| Crystal | Case | Method | Remark | Result |
|---|---|---|---|---|
| bare bixbyite In2O3(111) | C atom (in C2H3O2; bonded to 3 H and C) of reacted acetic acid (split into C2H3O2 (on In) and H (on O)), coverage 0.56 per nm² | HSE06 ΔSCF on r2SCAN+rVV10 geometries | other products may be lower | C 1s core-level binding energy (CLBE, from the surface's pre-adsorption vacuum level, aligned to one measured peak) 290.78 eV |
| a-Ta2O5 (4.7 OH/nm²) | C atom (in C2H6Al; bonded to 3 H and Al; one of 2 alike) of the adsorbed product of the step O-H* + AlMe3 → O-AlMe2* + CH4, coverage = 0.79/nm2 | HSE06 ΔSCF on r2SCAN+rVV10 geometries | its lab check passed, but had no case like this; one small patch, and a learned potential made the glass; the surface is metastable, as it has a lower form; the product may have lower forms | C 1s core-level binding energy (CLBE, from the surface's pre-adsorption vacuum level, aligned to one measured peak) 287.45 eV |
| clean AlN(10-10) | C atom (in C3H9Si; bonded to 3 H and Si, and to Al of the surface) of reacted SiMe4 (split into C3H9Si (on Al and N) and CH3 (on Al)), coverage = 1.08/nm2 | r2SCAN ΔSCF on r2SCAN+rVV10 geometries | its lab check passed, but had no case like this; other products may be lower | C 1s core-level binding energy (CLBE, from the surface's pre-adsorption vacuum level, aligned to one measured peak) 289.83 eV |
| bare Cu(111) | C atom (bonded to 3 H and O; one of 3 alike) of intact adsorbed Si(nPr)(OMe)3, coverage 0.67 per nm² | r2SCAN ΔSCF on r2SCAN+rVV10 geometries | its lab check passed, but had no case like this | binding energy E_b of the carbon 1s level with respect to the Fermi energy after calibration to one experimental line 286.59 eV |
| clean Mo(110) | C atom (in C2H6Ga; bonded to 3 H and Ga) of the adsorbed product of the step GaMe3 → GaMe2* + Me*, coverage = 0.89/nm2 | RPBE ΔSCF on r2SCAN+rVV10 geometries | its lab check passed, but had no case like this; the product may have lower forms | binding energy E_b of the carbon 1s level with respect to the Fermi energy after calibration to one experimental line 283.53 eV |
| pristine CoSi2(111) terminated by a complete Si–Co–Si triple layer | C atom (in C6H18N3Si; bonded to 3 H and N; one of 6 alike) of reacted SiH(NMe2)3 (split into C6H18N3Si (on Co and Si) and H (on Co)), coverage = 0.91/nm2 | PBEsol ΔSCF on r2SCAN+rVV10 geometries | its lab check passed, but had no case like this; other products may be lower | binding energy E_b of the carbon 1s level with respect to the Fermi energy after calibration to one experimental line 285.89 eV |
| clean c-TaN(100) with a distorted structure | C atom (in C2H3O; bonded to O and C, and to Ta of the surface) of reacted acetic acid (split into C2H3O (on Ta) and OH (on Ta)), coverage = 0.65/nm2 | RPBE ΔSCF on r2SCAN+rVV10 geometries | its lab check passed, but had no case like this; the thin slab distorts; the surface is metastable, as it has a lower form; the slab is probably too thin, so it may be 0.4 eV off; other products may be lower | binding energy E_b of the carbon 1s level with respect to the Fermi energy after calibration to one experimental line 284.38 eV |
| bare Ru(0001) | C atom (in C14H16Ru; bonded to 3 H and C; one of 2 alike) of reacted Ru(EtCp)2 (split into C14H16Ru (on Ru) and 2 × H (on Ru)), coverage 0.99 per nm² | r2SCAN ΔSCF on r2SCAN+rVV10 geometries | its lab check passed, but had no case like this; other products may be lower; the hole is probably overscreened in this small cell; a charge-transfer final state, so the main line may lie higher | binding energy E_b of the carbon 1s level with respect to the Fermi energy after calibration to one experimental line 285.44 eV |
| clean Si0.5Ge0.5(100)-p(2×2) with buckled dimers | C atom (bonded to 3 H and O) of intact adsorbed MeOH, coverage = 0.82/nm2 | PBEsol ΔSCF on r2SCAN+rVV10 geometries | one random arrangement of the alloy; less sure, as electrons probably drifted into a level that the hole pulls down | C 1s core-level binding energy (CLBE, from the surface's pre-adsorption vacuum level, aligned to one measured peak) 291.85 eV |
| bare Si(100), with buckled dimers (p(2×2)) | C atom (bonded to 3 H and Pt; C-Pt 2.03 Å; one of 2 alike) of intact adsorbed Pt(MeCp)Me3, coverage 0.85 per nm² | HSE06 ΔSCF on r2SCAN+rVV10 geometries | its lab check passed, but had no case like this; partly dissociated, with a bond stretched by over 18%; at best metastable, as a reacted form is lower; less sure, as electrons probably drifted into a level that the hole pulls down | C 1s core-level binding energy (CLBE, from the surface's pre-adsorption vacuum level, aligned to one measured peak) 289.46 eV |
| Si3N4 (amorphous, 4.3 NH2 + 4.3 NH per nm²) | C atom (in C9H10O2Ru; bonded to O and Ru, and to N of the surface) of reacted RuCpEt(CO)2 (inserted into a surface Si-N bond), coverage = 0.86/nm2 | PBEsol ΔSCF on r2SCAN+rVV10 geometries | its lab check passed, but had no case like this; one small patch, and a learned potential made the glass; the surface is metastable, as it has a lower form; other products may be lower | C 1s core-level binding energy (CLBE, from the surface's pre-adsorption vacuum level, aligned to one measured peak) 290.43 eV |
| clean Al(111) | C atom (bonded to 3 H and C; one of 2 alike) of intact adsorbed ZnEt2, coverage = 0.91/nm2 | r2SCAN ΔSCF on r2SCAN+rVV10 geometries | its lab check passed, but had no case like this; at best metastable, as a reacted form is lower | binding energy E_b of the carbon 1s level with respect to the Fermi energy after calibration to one experimental line 284.50 eV |
| clean RuAl(110) | C atom (bonded to 3 C and Ru; one of 2 alike) of intact adsorbed tricarbonyl(2,3-dimethylbutadiene)ruthenium, coverage = 1.00/nm2 | r2SCAN ΔSCF on r2SCAN+rVV10 geometries | its lab check passed, but had no case like this; at best metastable, as a reacted form is lower; a charge-transfer final state, so the main line may lie higher | binding energy E_b of the carbon 1s level with respect to the Fermi energy after calibration to one experimental line 284.61 eV |
| clean C54-TiSi2(001) | C atom (in C4H10N; bonded to 2 H, N and C; one of 2 alike) of reacted Ta(NtBu)(NEt2)3 (split into C12H29N3Ta (on Si and Ti) and C4H10N (on Si and Ti)), coverage = 0.64/nm2 | r2SCAN ΔSCF on r2SCAN+rVV10 geometries | its lab check passed, but had no case like this; the thin slab distorts; the surface is metastable, as it has a lower form; other products may be lower | binding energy E_b of the carbon 1s level with respect to the Fermi energy after calibration to one experimental line 285.74 eV |
| α-cristobalite SiO2(101) surface with 4.9 single silanol groups per nm² | C atom (in C9H24N3Zr; bonded to 3 H and N; 3.9 Å above the adsorbate-free surface's top heavy atom; one of 2 alike) of the adsorbed product of the step O-H* + Zr(NEtMe)4 → O-Zr(NEtMe)3* + HNEtMe, coverage = 0.61/nm2 | HSE06 ΔSCF on r2SCAN+rVV10 geometries | its lab check passed, but had no case like this; the product may have lower forms | C 1s core-level binding energy (CLBE, from the surface's pre-adsorption vacuum level, aligned to one measured peak) 290.67 eV |
| gaseous (cyclopentadienyl)tris(dimethylamido)hafnium (HfCp(NMe2)3) | C atom (bonded to 3 H and N; one of 6 alike), isolated molecule | PBEsol ΔSCF on r2SCAN+rVV10 geometries | its lab check passed, but lacked some of these elements | C 1s CEBE (vs. vacuum, calibrated to one measured line) 290.72 eV; C 1s BE shift from C with 4 bonded H neighbors in CH4 vapor -0.12 eV |